Computed values

When C8H6Te2 (P21/c) (at 1 GPa) is calculated with HSE06+D3, the theoretical smallest direct gap is 2.574 eV and the hole mass (harmonic mean over directions) is 0.945 m_e.